DFT results

| Compound | Space group | Case | Functional | Remark | Result |
|---|---|---|---|---|---|
| a-InGaZnO (In:Ga:Zn = 10:1:1) | - | O atom (neighbours In at 2.19 Å (which has 6 O), In at 2.20 Å (5 O), In at 2.25 Å (6 O)), quenched structure 4, no defects, broadening of 1 eV, energy axis shifted so the ZnO peak matches experiment | r2SCAN with a full core hole | not checked against measurements; a learned potential made the glass | O K-edge XANES peak height (absolute cross section, peak 1 of 2) 1.34 Mb; O K-edge XAS intensity at the top of peak 2 of 2 (as a cross section) 0.62 Mb |
| P4mm KNbO3(001) slab between two SrO-terminated SrNbO3(001) electrodes held at the same potential | - | 17 cation planes thick, ending in NbO2, cubic perovskite SrNbO3 strained to fit the film, abrupt single-domain model, at the interface that the polarization points away from | r2SCAN+rVV10 | not checked against measurements | interplanar distance from the film's interfacial cation layer to the nearest electrode plane 2.09 angstrom; vertical buckling in the electrode's terminating layer at the interface 0.16 angstrom; Bader charge per unit area of the electrode half nearer the interface 1.98 e/nm²; avg. Bader charge, outermost film O -1.31 e; maximum protrusion of film oxygen beyond the film's outermost cations 0.26 angstrom |
| shorted TiC/BaTiO3/TiC ferroelectric capacitor (tetragonal P4mm film, all layers (001)-oriented) | - | 16 cation planes thick, ending in TiO2 below and BaO above, rock-salt TiC strained to fit the film, abrupt single-domain model, polarized away from the top interface | TASK on r2SCAN+rVV10 geometries | the same calculation in HSE06 missed its lab check; the electrode is strained by up to 8.2%; sensitive to the k-mesh; carriers spilled into the film in r2SCAN+rVV10, so barriers and fields reflect a pinned band edge, not the interface | Schottky barrier for electrons ΦBn (P away from the contact) -0.13 eV; Φn (P pointing toward the interface) -0.11 eV; EF − EV at the interface that the polarisation points away from 2.75 eV; Schottky barrier for holes ΦBp (P toward the contact) 2.73 eV |
| GaN(0001), with OH on three in four of the top Ga atoms and H2O on the rest | - | band of the wag of OH2 bonded to Ga (mixed with the bend of OH bonded to Ga; the lower in wavenumber of 2 such; one mode per cell), 1.0 nm² cell | DFT-PBEsol | the slab has an unscreened polarization field | harmonic frequency ω 1068 cm^-1 |
| an isolated pair of neutral Na and Pb atoms | - | lowest electronic state found, classical scattering by the repulsive part of the potential, by centre-of-mass energy | scalar-relativistic LDA | not checked against measurements | transport cross section at 100 eV 3.93 Å²; transport cross section at 300 eV 2.38 Å²; transport cross section at 1000 eV 1.21 Å²; transport cross section at 3000 eV 0.604 Å² |
| Al3Nb | #139 | randomly placed Nb vacancies, D0₂₂ structure, 3.1 defects per 100 lattice sites, i.e. 12% of the Nb sublattice, static lattice, directionally averaged | r2SCAN + Kubo-Greenwood on PBEsol geometries | not checked against measurements; the true value may be far higher, owing to localization; the host has few or slow carriers, so it may be off severalfold | residual resistivity ρ0 452 μΩ-cm; residual resistivity per unit defect concentration 140 μΩ cm per % of sites |
| AlNi | #221 | S trapped at a vacancy of Al | DFT-r2SCAN | not checked against measurements; the lone vacancy reconstructs, with one Ni atom moved from its own site to a site of Al | log₁₀(N_vac/N_host) for a trapped S fraction of 0.5 at T = 100 °C -51.6; log₁₀(N_vac/N_host) for a trapped S fraction of 0.5 at T = 400 °C -28.7; log₁₀(N_vac/N_host) for a trapped S fraction of 0.5 at T = 800 °C -18.1 |
| single Ni atom on S-deficient freestanding monolayer 1H-MoS2, one S atom removed from the top surface | - | at the transition state for crossing the sheet | r2SCAN+rVV10 | - | sheet deformation energy 3.09 eV |
| a-Si3N4 with 4.3 NH2/nm² and 4.3 NH/nm² | - | reaction [C5H7O2]* + Ru(dmpd)2 → dmpd* + [C5H7O2]Ru(dmpd) (Ru(dmpd)2 = bis(2,4-dimethylpentadienyl)ruthenium) at a full inhibitor layer of acetylacetone (enol) (bound by Hacac + NH2* → C5H7O2* + NH3; 3.4 per nm²), less one molecule per cell,, cell footprint 1.16 nm², gas pressure set to 10 Pa | transition-state theory on optB88-vdW//r2SCAN+rVV10 | not checked against measurements; from a constrained structure, not a true saddle; its edge-sharing tetrahedra may be unusually reactive; one patch of a glass that a learned potential made; the slab has a lower form; with estimated vibrations | log10(k/s⁻¹) from the adsorbed state at 250 °C -55.9 |
| B diffusing outward at the Pt(111) surface | - | B areal density 2.1 nm⁻², from the energetically preferred site 2.15–4.3 Å below the surface to that in the top 2.15 Å | BEEF-vdW on rescaled rev-vdW-DF2 geometries | not checked against measurements | ZPE-uncorrected overall barrier 1.30 eV |
| In-doped polar orthorhombic Hf0.5Zr0.5O2 (Pca2₁) with In on 18.8% of cation sites and charge-compensating vacancies on 4.69% of O sites | - | zero external stress, single Hf13Zr13In6O61 SQS cell, lowest-lying free (unconstrained) switching path found, 32-f.u. cell | r2SCAN+rVV10 | the polar phase is strongly distorted; a more distorted form of the stress-free polar phase is lower | V/N_cation at the transition state 34.04 Å³; computed band-gap energy (at the transition state) 3.51 eV |
| gas-phase reaction SiF3(NH2) → SiF2(NH2) + F | - | - | a collision-limit estimate on ωB97M-V//PBE0-D3(BJ) | not checked against measurements | log10(k∞,max/s⁻¹) at 200 °C -58.0; log10(k∞,max/s⁻¹) at 300 °C -44.8; log10(k∞,max/s⁻¹) at 400 °C -35.6 |
| bare AlN(10-10) surface | - | O atom (in ClMoO2; bonded to Mo, and to Al of the surface) of the adsorbed product of the step MoO2Cl2 → MoO2Cl* + Cl*, at a coverage of 1.08/nm² | r2SCAN on r2SCAN+rVV10 geometries | the product may have lower forms | ground-state Bader charge of O -1.23 e; Q_Bader of O (final state, incl. core-hole charge) -0.77 e; Bader electron gain ΔN of the adsorbate in response to core ionization (overestimates the transferred charge) 0.30 |
| HfO4Si | #141 | V_Si, total magnetic moment 1 μB for q = -3 and 0 μB for q = -4, metastable configuration at q = -3 | r2SCAN + one-dimensional multiphonon theory with HSE06 coupling | one charge is never the lowest (negative U); an unsure charge correction; from an extrapolated curve; other routes probably dominate; such values missed their lab check badly, and real capture can be far faster | direct nonradiative multiphonon hole capture cross section at T = 300 K, initial charge state -4 4e-19 cm² |
| amorphous ternary oxide containing indium and gallium in a mole ratio of 1 to 2 | - | O atom (neighbours Ga at 1.87 Å (which has 4 O), Ga at 1.88 Å (3 O), Ga at 2.05 Å (5 O); 3.03 Å from the defect) at an O vacancy (charge +1; the missing O was bonded to 2 Ga; nearest metals Ga at 1.7 Å, Ga at 1.9 Å, Ga at 2.6 Å, In at 3.3 Å and In at 3.6 Å) | DFT-r2SCAN | a learned potential made the glass; this form is never the stable one in HSE06 | s-orbital spin population in the atom's PAW sphere 0.004 electrons; spin-up minus spin-down p occupancy of the atom's PAW sphere 0.077 electrons |
| Si-substituted HfO2 with the tetragonal P42/nmc structure and an Si cation fraction of 6.25% | - | epitaxially strained to the (001) plane of the polar phase at -2% biaxial strain, in its own lowest-energy orientation, single Hf30Si2O64 SQS | DFT-r2SCAN | the same calculation in r2SCAN+rVV10 missed its lab check; the tetragonal cell is distorted, and is tetragonal only on average | relative energy (polar Pca2_1 film = 0) -26.7 meV per formula unit |
| oxygen vacancy (V_O) in amorphous indium zinc oxide with In:Zn = 5:1 | - | - | DD-PBE0 + transition-state theory with r2SCAN prefactors | a learned potential made the glass; not checked against measurements | inter-sample standard deviation of the diffusivity activation energy, charge state +2, between 100 and 400 °C 0.19 eV |
| Al | #225 | under hydrostatic tension | DFT-r2SCAN | - | shortest Al–Al bond length at peak stress among bonds present in the unstrained crystal 3.16 angstrom; max. Al-Al interatomic distance at max. stress (zero-strain neighbor list) 3.16 angstrom |
| the reaction CHCHCHCHCH* → CHCHCHCHC* + H* on Ir(111) | - | - | optB88-vdW//rev-vdW-DF2 | not checked against measurements | reaction energy with each species adsorbed separately -0.22 eV |
| HF-induced splitting of NbO(OH)2-ONbO(OH)2 (Nb2O5 model cluster) at its Nb–O bond under aqueous conditions | - | with 3 extra explicit water molecules and 1 M etchant, route where the new group first attaches to the metal | LC-ωPBE-D3(BJ)/SMD//B3LYP-D4 | this method missed its lab check; a lower path may exist; the metal has fewer neighbors than in many solids, so may react far more easily than its film; the metal may hold too few waters; ωB97M-V's barriers on metals are below measured ones; forms with a further bridge, which can be much lower, were left out | Gibbs free energy barrier at 25 °C (largest rise from the reactants or any preceding minimum, including off-path minima) 75.0 kJ mol⁻¹; log10 of the per-bond transition state theory rate in s⁻¹ at 25 °C in 1 M etchant -0.3 |
| electron-attachment-induced cleavage of vapor-phase MoCl4(OH) into neutral MoCl3(OH) and the atomic chlorine anion | - | - | B2GP-PLYP-D3(BJ)//ωB97X-D3(BJ) | not checked against measurements | Eth (thermochemical, 0 K) -1.16 eV |
| monoclinic ZrO2(-111) hydroxylated to 4.5 bridged OH groups/nm² | - | O atom (bonded to Ru; accepting an H bond from O; one of 2 alike) of intact adsorbed RuO4, at a coverage of 0.75/nm² | r2SCAN ΔSCF on r2SCAN+rVV10 geometries | its lab check passed, but had no case like this; a bond of the surface opens; less sure, as electrons probably drifted into a level that the hole pulls down | oxygen 1s ionisation energy referred to the adsorbate-free surface's vacuum level after calibration against a single measured line 535.72 eV; O 1s relative binding energy (substrate line set to zero) 1.06 eV; core-hole screening contribution to the O 1s BE shift relative to the substrate signal -1.12 eV |
| amorphous SiO2 with one OH group to six Si (modelled as Si36O75H6) | - | one Kr atom, at one cell's lowest site, centred 3.26 Å from the nearest atom of the undisturbed glass, closest contact Kr to O 3.29 Å | r2SCAN on r2SCAN+rVV10 geometries | not checked against measurements; the glass is a bond-switching model | binding energy of the dissolved species in the host (free gas as zero, negative if bound) -0.05 eV |
| reaction [Zr(OH)2(H2O)6]²⁺ + H2O2 ⇌ [Zr(O2)(H2O)6]²⁺ + 2 H2O in aqueous solution | - | ligand, in any protonation state: peroxide | ωB97M-V/SMD//B3LYP-D4 with 12 explicit outer waters plus a DLPNO-CCSD(T) correction found without them | not checked against measurements, and ωB97M-V/SMD's mean absolute error on binding constants is 1.8 log units | decadic logarithm of Keq at 25 °C 9.1 |